{"formula": "a-InGaZnO₄ obtained at a quenching rate of 270 K ps⁻¹", "case": "Zn atom (bonded to 4 O at 1.88 to 2.11 Å), defect-free, quenched sample 7", "xc": "r²SCAN with semicore states", "remark": "such values missed their lab check; a learned potential made the glass", "quadrupole coupling C_Q of ⁶⁷Zn [MHz]": 24.8}